DFT results

formula & symmetry & case & method & remark & result \\
\hline
β-silicon nitride & - & Ba_Si & r2SCAN with HSE06 band edges & a further charge may be stable & highest stable charge 0.00 e; lowest stable charge -2 e \\
Au on Te's site in free-standing monolayer 2H-MoTe2 & - & - & HSE06 & such sites, shapes and spins missed their lab check & net spin moment (charge +1) 0.0 μB; distance from the Au atom to its nearest neighbour, Mo (charge +1) 2.75 Å; Bader charge of the Au atom (charge +1) -0.36 e; net spin moment (charge 0) 1 μB; distance from the Au atom to its nearest neighbour, Mo (charge 0) 2.73 Å; Bader charge of the Au atom (charge 0) -0.40 e \\
cyclo[C(CC)CHCH(O)CHCHCH]_ad + O_ad → cyclo[C(CC)CCH(O)CHCHCH]_ad + OH_ad on the (111) surface of Mo & - & - & rev-vdW-DF2 & not checked against measurements & reaction energy (each species adsorbed separately) 0.28 eV \\
gaseous ZrOCl2 & - & name: dichlorooxozirconium & ωB97X-D3(BJ) & - & Hirshfeld charge on the Zr atom 0.92 e; Hirshfeld charge on the O atom -0.44 e; Hirshfeld charge on each Cl atom -0.24 e \\
oxygen vacancy in amorphous mixed In–Ga oxide, metal ratio In:Ga = 2:1 & - & 180-atom cell, configuration 7 & HISS + transition-state theory with r2SCAN prefactors & a learned potential made the glass; not checked against measurements; corrected for the glass's own relaxation & activation energy of the defect's diffusivity (charge +2, 100 to 400 °C) 1.80 eV; log10 of the diffusivity's Arrhenius prefactor in cm²/s (charge +2, 100 to 400 °C) -0.2 \\
gas-phase reaction Cd(NMe2)2 → Cd(NMe2) + NMe2 & - & - & CCSD(T)//PBE0-D3(BJ) & not checked against measurements; a large T1 diagnostic & bond dissociation enthalpy at 298 K 218.9 kJ/mol \\
gaseous tetrakis(dimethylamido)zirconium (Zr(NMe2)4) & - & Zr atom (bonded to 4 N), isolated molecule & PBEsol ΔSCF on r2SCAN+rVV10 geometries & its lab check passed, but lacked some of these elements; less sure for a transition metal in a compound & core-level Zr 3d5/2 binding-energy shift (relative to Zr bonded to 4 Cl in gaseous ZrCl4) -4.02 eV \\
polar orthorhombic (Pca21) ZrO2 with Ge on 12.5% of the cation sites, with the dopants filling adjacent cation planes in turn, normal to the polar phase's a axis & - & stress-free, Zr28Ge4O64 cell & PBEsol & not checked against measurements & Hill bulk modulus 194 GPa; Hill shear modulus 92 GPa \\
wurtzite-structure Al0.83Sc0.17N with 12.5% of its cation sites occupied by Lu & - & 0 GPa, Al34Sc8Lu6N48 quasirandom supercell, single configuration & HSE06 & this method missed its lab check & calculated band gap (counting any defect levels) 4.68 eV \\
α-cristobalite SiO2(101) with 4.9 single silanols per nm² & - & reaction O-H* + AlEt3 → O-AlEt2* + C2H6 (first ligand exchange), 1.63 nm² cell & r2SCAN+rVV10 & - & H-C distance at the transition state (a bond that the reaction forms) 1.58 Å; Al-O distance at the transition state (a bond that the reaction forms) 1.93 Å; O-H distance at the transition state (a bond that the reaction breaks) 1.12 Å; Al-C distance at the transition state (a bond that the reaction breaks) 2.09 Å; lower bound on the transition state's imaginary frequency 875 cm-1 \\
gaseous Hf(O)H2 & - & name: dihydridooxohafnium & ωB97X-D3(BJ) & - & Hf-O distance 1.738 Å; Hf-H distance (center to ligand) 1.883 Å; H-Hf-H angle 113 degrees; H-Hf-O angle 108 degrees \\
initially bare m-ZrO2(-111) after adsorption of 0.8 HF/nm² & - & simulation cell with a 1.33 nm² cross-section parallel to the surface & r2SCAN+rVV10 & from a provisional projection & mean H-O ICOHP (added H bonded to 1 O) -9.32 eV; mean H-O bond order ICOBI (added H bonded to 1 O) 0.80 \\
aluminum nitride & - & V_N, charge 0, spin 1/2, about Cs symmetry, nucleus: N with 4 Al at 1.88 to 1.89 Å, 1.88 Å from the atom with the most spin & HSE06 & - & isotropic ¹⁴N hyperfine coupling a 25.3 MHz; axial ¹⁴N hyperfine coupling b (A∥ = a + 2b) 2.67 MHz; quadrupole coupling eQVzz/h of ¹⁴N -0.10 MHz; field-gradient asymmetry η 0.59; net spin on the atom (in its Voronoi cell) 0.059 electrons; net s spin on the atom (in its PAW sphere) 0.008 electrons \\
potassium at the Σ7 (321)[-111] symmetric tilt grain boundary in fcc gold & - & most energetically favourable site, 1 impurity atom per 0.95 nm² & r2SCAN & - & shortest K-Au distance from the solute 3.02 Å; Bader charge of the K solute 0.73 e; Voronoi volume of the K solute 22.4 Å³ \\
AlMe2(OiPr) adsorbed on Si(110), with one H on each top Si atom & - & coverage 0.80 × 10¹⁴ cm⁻², molecular state & r2SCAN+rVV10 & not checked against measurements; counts from the monomer, though the vapour can be largely dimers & adsorption energy (negative if bound) -0.54 eV \\
[Ce(HO2)2(OH)(H2O)4] species in an aqueous medium & - & roughly square antiprismatic, doublet, ligand bound by 2 O and 1 OH, protonated at O and coordinated O; ligand, in any protonation state: peroxide & B3LYP-D4/C-PCM with no outer waters & - & shortest bond length from Ce to the ligand's O 2.357 Å; longest bond length from Ce to the ligand's O 2.440 Å; bond length from Ce to the ligand's OH 2.644 Å; bond length from Ce to hydroxide 2.293 Å; shortest bond length from Ce to water 2.646 Å; longest bond length from Ce to water 2.717 Å \\
gaseous CuI2⁺ & - & triplet, cation of: copper diiodide & ωB97X-D3(BJ) & a ground state's spin is unsure & zero-point energy 0.030 eV \\
vacuum-separated Hf0.5Zr0.5O2 (111) slab containing 5 cation planes and constructed from the non-centrosymmetric orthorhombic structure (space group Pca2_1) & - & polar axis c, Hf and Zr in alternate planes, at +1.5% biaxial strain, with 1 × (OH⁻ added on the positive face and H⁺ added on the negative face) per 47 Å² cell & r2SCAN+rVV10 & not checked against measurements; sensitive to the arrangement of H & vacuum level at the polarization's positive face minus that at its negative face 0.69 eV; change in ionisation energy from the bare film (from the bulk band edge, mean of both faces) -0.64 eV \\
InTaS2 & P-6m2 & - & r2SCAN + Boltzmann transport with electron-phonon scattering & this method missed its lab check & phonon-limited resistivity at 295 K (along a) 39.6 μΩ cm; phonon-limited resistivity at 295 K (along c) 54.2 μΩ cm; phonon-limited resistivity at 295 K (from the conductivity's mean over directions) 43.5 μΩ cm; electron mean free path at 295 K, as ρλ over the phonon-limited resistivity 5.30 nm \\
reaction Rh(C2H4)2(Cp)* + H* → Rh(C2H4)2* + CpH* on Rh(211) & - & - & rev-vdW-DF2 & this method puts whole depositions too far uphill; a pose with a barely broken bond is lower & reaction energy (each species adsorbed separately) -1.34 eV \\
pseudomorphic Al0.25Ga0.75As on GaAs(001) & - & interface index 2 & TASK & the alloy is an ordered stand-in; the same calculation in HSE06 missed its lab check & valence band offset (VBM of GaAs less that of Al0.25Ga0.75As) 0.16 eV \\
bare Co(0001) & - & reaction MoOF4 → MoF4* + O*, 0.84 nm² cell & rev-vdW-DF2//r2SCAN+rVV10 & r2SCAN+rVV10 missed its lab check on barriers; a higher saddle may lie on the way; a lower path may exist; a structure isn't fully relaxed & transition-state energy (relative to the separated reactants) -0.39 eV \\
(2×2)-O/Ru(0001) (0.25 ML, hcp hollow) & - & surface O atom (bonded to 3 Ru, and to Si of the adsorbate; 0.2 Å above the adsorbate-free surface's top heavy atom) beside intact adsorbed Si2Cl6, surface coverage 0.99 nm⁻² & RPBE ΔSCF on r2SCAN+rVV10 geometries & its lab check passed, but had no case like this; at best metastable, as a reacted form is lower & core-level O 1s binding energy (from the Fermi level, calibrated to one measured line) 530.76 eV \\
4H-SiC(0001) slab whose top-layer Si atoms are each capped with a single H & - & etch step (*C)3SiH + H2O(g) → (*C)2SiH(OH) + *CH (H2O breaking the Si-C back bond), computational cell spanning 0.98 nm² in the surface plane & transition-state theory on r2SCAN+rVV10 & this method missed its lab check on barriers; on the hexagonally stacked one of this polytype's two terraces & log10 of the rate of crossing the barrier in s⁻¹ (from the gas at 1 Torr, per free site, 25 °C) -35.1; log10 of the rate of crossing the barrier in s⁻¹ (from the gas at 1 Torr, per free site, 250 °C) -19.2; log10 of the rate of crossing the barrier in s⁻¹ (from the gas at 1 Torr, per free site, 600 °C) -10.6; log10 of the rate constant of crossing the barrier in s⁻¹ (from the adsorbed state, 25 °C) -29.2 \\